Formula & Symmetry & Case & Method & Result \\
\hline
ordered In$_{0.5}$Al$_{0.5}$P$_{0.5}$Sb$_{0.5}$ & P3m1 & - & DFT-PBE & compression modulus 52 GPa \\
CoNiGeSi & Pmmm & at 6 GPa & DFT-PBEsol & DOS within ~0.2 eV of E$_{F}$ 0.559 states/eV per atom; average band velocity magnitude at E$_{F}$ 4.690 10⁵ m/s \\
ordered Hf$_{0.5}$Ti$_{0.5}$MoSi$_{4}$ & Pm & +0.8% (100) biaxial strain & DFT-r2SCAN & longest center-to-vertex distance in the Ti coordination polyhedron 2.806 Å; strain along the (100) plane normal -0.699 % \\
LaYFe$_{2}$O$_{6}$ & P4/mmm & - & DFT-HSE06 & maximum atom-resolved spin moment 4.262 μB \\